Formula & Symmetry & Case & Method & Result \\
\hline
Ca2HfNbO6 & P4/mmm & - & DFT (PBE) & theoretical band gap 0.00 eV \\
Ge5Si & P3m1 & +1% biaxial strain parallel to (0001) & hybrid DFT (HSE06) & theoretical minimum direct energy gap 0.690 eV \\